Calculated properties

As on Si's site next to interstitial Cl in diamond cubic Si [Fd-3m] (in its lowest form at each charge) was studied in hybrid DFT (HSE06), where its Ω_rel at q = 0 equals 21.0 Å³, its min. slope of formation energy vs. (001) biaxial tensile strain across orientational variants of the defect, charge 0 equals -178 meV/%, its biaxial strain coefficient of the defect formation energy ((001) plane, tensile positive), highest value over all orientations, charge state 0 equals -153 meV/%, its dE_f/dε for uniaxial stress ∥ [110] (ε > 0 in tension, q = 0, min. over orientations) equals -183 meV/% and its rate of change of the formation energy with uniaxial-stress tensile strain along [110], q = 0, highest value over orientations equals 17 meV/%. Within DFT (r2SCAN), an O atom (of a hydroxyl; neighbours Ga at 1.89 Å (which has 4 O), In at 2.31 Å (4 O); H at 0.975 Å; 0.97 Å from the defect) at interstitial H (charge -1; as a hydroxyl; nearest metals Ga at 2.5 Å, In at 2.8 Å, Zn at 3.1 Å, Ga at 3.2 Å and Zn at 5.4 Å) in InGaZnO4 (amorphous, low density, 5.24 g/cm³) (remark: not checked against measurements; a learned potential made the glass; it may ionize in a larger cell; metals trap two of the electrons, and in HSE06 such forms are almost never as stable as charge +1; includes a lasting rearrangement of the glass; without the cell's charged background, about 0.2 eV higher per unit of positive charge; with the core hole its sign may differ) is found to have an initial-state O 1s binding energy relative to the average for oxygen in the defect-free film of 0.99 eV and a change in the atom's initial-state O 1s binding energy on introducing the defect of 0.73 eV. Within ωB97X-D3(BJ), gaseous VBr2⁺ (triplet, cation of: vanadium dibromide) is found to have a vibrational wavenumber in the harmonic approximation (mode 1 out of 3, lowest first) of 66 cm⁻¹, a vibrational wavenumber in the harmonic approximation (mode 2 out of 3, lowest first) of 360 cm⁻¹ and a vibrational wavenumber in the harmonic approximation (mode 3 out of 3, lowest first) of 455 cm⁻¹. Within r2SCAN+rVV10, a single Cu adatom on Cu(111) with Mo in a quarter of its top layer (remark: this method missed its lab check on metal adatoms; the added element's arrangement is assumed) is found to have an adatom adsorption energy E_ads (gas-phase atom as zero, negative if bound) of -3.423 eV. The reaction C2H5O* + H* → EtOH at a full inhibitor layer of ethanol (bound by EtOH + OH* → C2H5O* + H2O; 3.4 per nm²) on a-SiO2 (4.1 OH/nm²) (1.45 nm² cell) was studied in transition-state theory on rev-vdW-DF2//r2SCAN+rVV10 (remark: r2SCAN+rVV10 missed its lab check on layers' densities and losses; a lower path may exist; one patch of a glass that a learned potential made; the adsorbed product is no minimum; the loss may only thin the layer; the products lie above the transition state; the slab has a lower form), where its log10(r_net / s⁻¹) per site at 150 °C, competing reactions neglected equals -6.0, its log10(r_net / s⁻¹) per site at 250 °C, competing reactions neglected equals -1.8, its log10(r_net / s⁻¹) per site at 350 °C, competing reactions neglected equals 0.8 and its log10(r_net / s⁻¹) per site at 450 °C, competing reactions neglected equals 2.5. Within transition-state theory on optB88-vdW//r2SCAN+rVV10, the reaction MoO2Cl2 → MoO2Cl* + Cl* at a full inhibitor layer of benzenethiol (bound by PhSH → C6H5* + S* + ½ H2; 2.0 per nm²) on bare Mo(110) (1.54 nm² cell, gas at 10 Pa) (remark: not checked against measurements; an upper limit; with estimated vibrations) is found to have a log10 of the probability of reaction per gas-surface collision at 400 °C of 0.0. the loss of one O atom from adsorbed CH3CO to the Ru(10-11) surface, leaving CH3C* and O* was studied in RPBE//rev-vdW-DF2 (remark: not checked against measurements), where its reaction energy with each species adsorbed separately equals -1.14 eV. Within one-shot HSE06 on r2SCAN+rVV10 orbitals and geometries, a free-standing (111) film of 2 cation layers cut from polar orthorhombic (Pca21) HfO2 (polar axis c, with 1 × (F⁻ added on the positive face and O replaced by F on the negative face) per 45 Å² cell) (remark: not checked against measurements) is found to have a surface energy γ (mean of both faces, relative to the crystal and free HF and H2O at 0 K) of 0.76 J m-2, an E_rel w.r.t. bulk monoclinic P21/c, HF(g) and H2O(g) at 0 K of 603.5 meV per cation, a parent-crystal ΔE vs. bulk monoclinic (P21/c) of 71.9 meV per cation, a surface charge-pair formation energy E_f with respect to the clean film (per pair, HF in, H2O out, favorable if negative) of -2.639 eV and a change in ionization potential relative to the bare film (from the bulk VBM, averaged over both surfaces) of 0.30 eV. the gas-phase dissociative electron attachment e⁻ + Mg(EtCp) → Mg + EtCp⁻ was studied in CCSD(T)//ωB97X-D3(BJ) (remark: not checked against measurements), where its thermodynamic threshold energy at 0 K equals 0.18 eV. Within RPBE on rescaled rev-vdW-DF2 geometries, substitutional B at a top-layer Si site of the Si/Ti-terminated TiSi(210) surface (axes b < c < a) (remark: the same calculation in rev-vdW-DF2 missed its lab check on pure metals) is found to have a ΔE_sub (B from BH3(g) − 3/2 H2(g), Si to Si(s)) of 0.38 eV and an E_segr from a like site at 5.0 Å depth to this site (negative if exothermic) of 0.69 eV. Within scalar-relativistic ωB97M-V, the isolated neutral I–Xe diatomic system (lowest electronic state found, spin-unrestricted) (remark: unlike r2SCAN's) is found to have a net number of unpaired spins at a separation of 0.6 Å of 3. Within DD-r2SCAN, interstitial Co (Co_i) in α-alumina (in its lowest form at each charge) (remark: not checked against measurements) is found to have a relaxation volume ΔV_rel of the +1 charge state, Fermi energy at the valence band edge of 9.9 Å³ and a relaxation volume ΔV_rel of the +1 charge state, Fermi energy at the conduction band edge of 17.9 Å³.